Calculated properties

LiCaAlF6 (LiCAF), temperature: 300 by Boltzmann equation in r²SCAN → r2SCAN direction-averaged lattice thermal conductivity κL at 300 K 4.74 W/mK [observed: thermal conductivity = 5.5 W/(m K) (single crystal)]
FrUTaO6 (P21), temperature: 300 by Boltzmann equation in r²SCAN → r2SCAN direction-averaged lattice thermal conductivity κL at 300 K 1.44 W/mK, minimum over directions of the lattice thermal conductivity κl at 300 K from r2SCAN Boltzmann transport 1.40 W/mK, r2SCAN Boltzmann-transport lattice thermal conductivity anisotropy (highest/lowest direction) at 300 K 1.06, r2SCAN average phonon linewidth-to-frequency ratio at 300 K 4.3 %, fractional contribution of intermode tunnelling to κph at T = 300 K from the phonon Boltzmann equation in r2SCAN 43 %
CsNa2Ag3P2 (R-3m), temperature: 300 by Boltzmann equation in r²SCAN → r2SCAN direction-averaged lattice thermal conductivity κL at 300 K 0.62 W/mK
BiScO4 (Cmmm), temperature: 300 by Boltzmann equation in r²SCAN → r2SCAN direction-averaged lattice thermal conductivity κL at 300 K 22.8 W/mK, minimum over directions of the lattice thermal conductivity κl at 300 K from r2SCAN Boltzmann transport 15.41 W/mK, r2SCAN Boltzmann-transport lattice thermal conductivity anisotropy (highest/lowest direction) at 300 K 2.09, average frequency-normalised phonon linewidth at 300 K (Boltzmann transport, r2SCAN) 1.3 %, fractional contribution of intermode tunnelling to κph at T = 300 K from the phonon Boltzmann equation in r2SCAN 1 %